Simulation summary

When Ti3Co4 (I4/mmm, no. 139) is calculated with PBEsol+SOC, the total magnetic moment per atom is 0.71 Bohr magnetons per atom.

We ran DFT (r2SCAN) on CrPt5 (Pm) (+2.4% uniaxial strain along [010], other dimensions held) and found that its total magnetic moment per atom is 0.00 Bohr magnetons per atom.

We ran MS-PBEl on RhAgP2O8 (C2/m, no. 12) (biaxially strained by +2% in the (001) plane) and found that its total magnetic moment per atom is 0.06 Bohr magnetons per atom.

When Gd2InO2 (I4/mmm, no. 139) is calculated with hybrid DFT (HSE06), the total magnetic moment per atom is 2.91 Bohr magnetons per atom.

We ran DFT-LDA on MnNi7 (Fm-3m, no. 225) (at 8 GPa) and found that its total magnetic moment per atom is 0.84 Bohr magnetons per atom.

We ran DFT-LDA on Co5CuAl4 (P4/mmm, no. 123) and found that its total magnetic moment per atom is 0.08 Bohr magnetons per atom.

We ran DFT (PBEsol) on Ta2VMn3 (P6_3/mmc, no. 194) and found that its total magnetic moment per atom is 0.23 Bohr magnetons per atom.

We ran DFT (PBEsol) on Fe2CoNi5 (Pmmm) (-2.4% uniaxial strain along [001]) and found that its total magnetic moment per atom is 1.26 Bohr magnetons per atom.

We ran DFT (PBEsol) on Ta2MnPd9 (P4/mmm, no. 123) and found that its total magnetic moment per atom is 0.42 Bohr magnetons per atom.

We ran DFT (r2SCAN) on CdMn3Se2Te2 (R3m, no. 160) (at 0.5 GPa) (remark: not the ground state) and found that its total magnetic moment per atom is 1.87 Bohr magnetons per atom.

When CaFeTeO6 (P312) (spins parallel) is calculated with hybrid DFT (HSE06), the total magnetic moment per atom is 0.22 Bohr magnetons per atom.

We ran hybrid DFT (HSE06) on MgMn4Se2Te3 (I-4m2, no. 119) (moments aligned ferromagnetically) and found that its total magnetic moment per atom is 2.00 Bohr magnetons per atom.

When iron monoaluminide (FeAl) (Pm-3m, no. 221) (+1.6% biaxial (111) strain at constant perpendicular cell length) is calculated with DFT (PBEsol), the total magnetic moment per atom is 0.36 Bohr magnetons per atom.

When Co2Pt5Ni5 (C2/m, no. 12) is calculated with optPBE-vdW, the total magnetic moment per atom is 0.71 Bohr magnetons per atom.

We ran r²SCAN+D4 on a sheet of CuCl2 and found that its total magnetic moment per atom is 0.33 Bohr magnetons per atom.

We ran hybrid DFT (HSE06) on MnPt3Ni12 (P4/mmm, no. 123) (constrained to the MnCo3Ni12 lattice) and found that its total magnetic moment per atom is 0.95 Bohr magnetons per atom.